First-principles data

formula & system & method & remark & ⁶⁷Zn NQCC (C_Q) [MHz] \\
\hline
amorphous InGaZnO4 (cooled at 270 K/ps) & Zn atom (bonded to 4 O at 1.93 to 2.06 Å), defect-free, quenched sample 6 & r²SCAN with semicore states & such values missed their lab check; a learned potential made the glass & 41.0 \\